Simulation summary

Within PET-OMat-S (machine-learned potential), CuMnGaSeS2 (P1) (remark: not the ground state) is found to have a transverse speed of sound in a polycrystal of 2.349 km/s and an elastic Debye temperature of 284.4 K.
Ni2 Si2 Zr1 (#129) was studied in PET-OMat-S (machine-learned potential), where its energy of formation equals -0.8 eV per atom.
Within HISS, a sheet of ZrTeHI (R3m) (4 layers) (remark: doubtful) is found to have a work function of 2.5 eV.
Within DFT (r2SCAN), the (100) face of In3 La2 Rh2 (#12) (slab thickness = 14.1 Å) is found to have a mean distance to the nearest neighbour of 2.672 Å, a distance between the film's outermost nuclei of 12.47 Å and a shortest distance between two atoms of 2.481 Å.
Ga substituting for Si (site 4 of 7) in GeSi7C7Sn (P3m1) (1 in 21) was studied in PET-OMat-S (machine-learned potential), where its substitution energy equals -0.1 eV.
Within rev-vdW-DF2, a neutral N vacancy (site 5 of 5) in Ga6N5Sb (Pm) (24-atom cell) is found to have a density of states within about 0.4 eV of the Fermi level of 0.095 states/eV per atom.
Within HISS, Al5 Ni3 Pt2 (#123) is found to have a calculated band gap of 0.0 eV.
The (100) face of Sb1 Ti5 (#65) (slab thickness = 12.0 Å) was studied in DFT (LDA) (remark: doubtful: it includes the strain energy of another functional's geometry), where its surface energy equals 1.9 J/m².
The Ga_Ag^{0} defect in Ag1 Ga6 Sn1 (#123) (supercell size: 32 atoms, reference: pure elements) was studied in DFT-PBEsol (remark: doubtful), where its defect formation energy equals -0.2 eV.
Within OFR2, the S_O defect (site 1 of 3) in γ-trititanium pentaoxide (#15) (1 out of 20) is found to have a density of states within about 0.4 eV of the Fermi level of 0.685 states/eV per atom.
Al1 Au1 Cu1 Mn1 (#216) was studied in MACE-MPA-0 (machine-learned potential), where its lowest optical phonon at the zone centre (negative if imaginary) equals 100.2 cm⁻¹.
As2 Ba1 Cu2 O2 Sr3 (#6) was studied in SOGGA11 (remark: doubtful), where its mean electron mass equals 0.92 electron masses.
The (100) face of As2 Ba1 Mg2 (#139) (slab thickness = 8.6 Å) was studied in hybrid DFT (HSE06), where its mean distance to the nearest neighbour equals 2.712 Å, its distance between the film's outermost nuclei equals 6.987 Å and its shortest distance between two atoms equals 2.516 Å.
Within DFT (LDA), the (010) face of Ca1 Cu2 Mg5 (#71) (slab thickness = 12.3 Å) (remark: doubtful) is found to have a density of states within about 0.2 eV of the Fermi level of 0.594 states/eV per atom.
The Vac_Hf^{0} defect (site 4 of 4) in C1 Hf4 N5 Ti2 (#156) (supercell size: 48 atoms, reference: pure elements) was studied in hybrid DFT (HSE06) (remark: doubtful: it includes the strain energy of another functional's geometry), where its defect formation energy equals 5.3 eV.
The Va_Rh^{0} defect in Ga1 Rh1 V6 (#200) (supercell size: 32 atoms, reference: pure elements) was studied in DFT-PBEsol, where its defect formation energy equals 4.6 eV.
The Fe_Al^{0} defect in Al1 Fe1 Li2 O4 (#31) (periodic cell with 32 atoms) was studied in DFT-PBEsol, where its net spin moment of the cell equals 25 μB and its largest spin moment on one atom equals 3.937 μB.
The Cl_O defect in iron orthovanadate (#119) (1 out of 16) was studied in DFT (r2SCAN) (remark: doubtful: the moment doesn't fit the electron count, so bands are partly filled on this k-mesh), where its net spin moment of the cell equals 0.778 μB and its largest spin moment on one atom equals 3.763 μB.
Within PET-OMat-S (machine-learned potential), Ti substituting for Sc in ScS (P63/mmc) (1 in 18) is found to have a substitution energy of 1.0 eV.
Within DFT (r2SCAN), the (10-10) face of rubidium nickel tribromide (#194) (slab thickness = 6.3 Å) (remark: not the ground state) is found to have a net moment of 0.4 μB per atom.
Within hybrid DFT (HSE06), Mo substituting for V in Ti4VN4 (I4/m) (1 in 4) is found to have a density of states within about 0.4 eV of the Fermi level of 0.297 states/eV per atom.
A neutral Ta vacancy (next to 6 Se) in TaWSSe3 (P3m1) (36-atom cell, from the pure elements) was studied in rVV10, where its defect formation energy equals 3.6 eV.
Within DFT (r2SCAN), the Vac_Ca^{0} defect in Ca2 Co1 Ni3 P4 (#115) (periodic cell with 40 atoms) is found to have a mean outward shift of the defect site's first shell of neighbours of -0.023 Å and a largest shift of a host atom of 0.049 Å.
The Mn_Zn^{0} defect in Fe2 Mn1 N1 Zn1 (#123) (periodic cell with 30 atoms) was studied in DFT-PBEsol, where its density of states within about 0.4 eV of the Fermi level equals 1.001 states/eV per atom, its spin polarisation near the Fermi level equals -7.89 %, its net spin moment of the cell equals 28.24 μB and its largest spin moment on one atom equals 3.604 μB.